At the DD-RSH-CAM level, the point defect Ru_Al in ordered In0.125Al0.875N (space group Cm) (alloy with ordered site occupancy, 4b crystallographic site with 4 adjacent nitrogen atoms, 1.90 Å away on average) shows a highest stable charge of 3 e and a lowest stable charge of -2 e. According to r²SCAN with HSE06 band edges, interstitial B in α-AlF3 (space group R-3c) (remark: a lower state may be missing) has a highest stable charge of 3 e and a lowest stable charge of -1 e. According to r²SCAN with HSE06 band edges, the point defect Li_Al in corundum (aluminium oxide) (remark: a further charge may be stable) has a highest stable charge of 0.00 e and a lowest stable charge of -2 e. According to HSE06 hybrid DFT, the point defect Zn_Al in zinc blende aluminium arsenide (space group F-43m) (remark: a further charge may be stable; not checked against measurements) has a highest stable charge of 0.00 e and a lowest stable charge of -1 e. According to HSE06 hybrid DFT, F on O's site in Cu2O (space group Pn-3m) (remark: this method missed its lab check) has a highest stable charge of 1 e and a lowest stable charge of -1 e. According to HSE06 hybrid DFT, the point defect Mg_i in alpha-beryllia (remark: the carriers may be the host's own; a lower state may be missing; a further charge may be stable; this method missed its lab check) has a highest stable charge of 2 e. At the r²SCAN with HSE06 band edges level, interstitial Ru in ferroelectric LiTaO3 (space group R3c) (remark: a lower state may be missing; a further charge may be stable; the carriers may be the host's own; a charge may not be stable) shows a highest stable charge of 6 e. At the DD-RSH-CAM level, a Cu dopant on a B site in cubic BAs (space group F-43m) (remark: this method missed its lab check) shows a highest stable charge of 1 e and a lowest stable charge of -2 e. According to r²SCAN with HSE06 band edges, the point defect Co_i in ferroelectric orthorhombic zirconium oxide (remark: a lower state may be missing; a further charge may be stable; the carriers may be the host's own; a charge may not be stable) has a highest stable charge of 4 e. According to r²SCAN+rVV10 with HSE06 band edges, the point defect Au_B in h-boron nitride has a highest stable charge of 1 e and a lowest stable charge of -2 e. According to DD-RSH-CAM, the point defect Pd_i in rutile stannic oxide (remark: a further charge may be stable; a lower state may be missing; this method missed its lab check) has a highest stable charge of 4 e and a lowest stable charge of 0.00 e. At the HSE06 hybrid DFT level, the point defect Co_In in zinc blende indium(III) arsenide (remark: a further charge may be stable; this method missed its lab check) shows a highest stable charge of 0.00 e and a lowest stable charge of -1 e. According to HSE06 hybrid DFT, interstitial Mg in HfO2 (space group Pca21) (remark: the carriers may be the host's own; a lower state may be missing; a further charge may be stable; this method missed its lab check) has a highest stable charge of 2 e and a lowest stable charge of 0.00 e. According to HSE06 hybrid DFT, the point defect P_O in ordered PbZr0.5Ti0.5O3 (space group R3m) (site 9b, coordination shell 1 Zr + 1 Ti + 1 Pb, d_avg = 2.19 Å) (remark: a further charge may be stable; not checked against measurements) has a highest stable charge of 5 e and a lowest stable charge of -1 e. According to r²SCAN+rVV10 with HSE06 band edges, the point defect Na_i in AlSb (aluminium antimonide) (space group F-43m) (remark: a lower state may be missing) has a highest stable charge of 1 e and a lowest stable charge of 0.00 e. At the r²SCAN with HSE06 band edges level, the point defect Zr_Al in Al3 N4 Y1 (space group Cm) (alloy with ordered site occupancy, 2a crystallographic site with 4 adjacent nitrogen atoms, 1.95 Å away on average) (remark: a further charge may be stable; this method missed its lab check) shows a highest stable charge of 1 e and a lowest stable charge of 0.00 e.